scalar-relativistic PBE0 predicts that a free pair of neutral molybdenum and antimony atoms (lowest electronic state found, classical scattering by the repulsive part of the potential, by centre-of-mass energy) (remark: not checked against measurements) has an elastic momentum-transfer cross section Q_m at 100 eV of 5.47 Å², an elastic momentum-transfer cross section Q_m at 300 eV of 3.42 Å², an elastic momentum-transfer cross section Q_m at 1000 eV of 1.89 Å² and an elastic momentum-transfer cross section Q_m at 3000 eV of 1.03 Å².

scalar-relativistic r2SCAN predicts that a free pair of neutral aluminum and nickel atoms (lowest electronic state found, classical scattering by the repulsive part of the potential, by centre-of-mass energy) (remark: not checked against measurements) has an elastic momentum-transfer cross section Q_m at 100 eV of 2.79 Å², an elastic momentum-transfer cross section Q_m at 300 eV of 1.70 Å², an elastic momentum-transfer cross section Q_m at 1000 eV of 0.824 Å² and an elastic momentum-transfer cross section Q_m at 3000 eV of 0.379 Å².

scalar-relativistic LDA gives a free pair of neutral sodium and rhenium atoms (lowest electronic state found, classical scattering by the repulsive part of the potential, by centre-of-mass energy) (remark: not checked against measurements) an elastic momentum-transfer cross section Q_m at 100 eV of 3.57 Å², an elastic momentum-transfer cross section Q_m at 300 eV of 2.12 Å², an elastic momentum-transfer cross section Q_m at 1000 eV of 1.10 Å² and an elastic momentum-transfer cross section Q_m at 3000 eV of 0.552 Å².

scalar-relativistic PBE0 gives an isolated pair of neutral Te and Au atoms (lowest electronic state found, classical scattering by the repulsive part of the potential, by centre-of-mass energy) (remark: not checked against measurements) an elastic momentum-transfer cross section Q_m at 100 eV of 5.77 Å², an elastic momentum-transfer cross section Q_m at 300 eV of 3.86 Å², an elastic momentum-transfer cross section Q_m at 1000 eV of 2.25 Å² and an elastic momentum-transfer cross section Q_m at 3000 eV of 1.26 Å².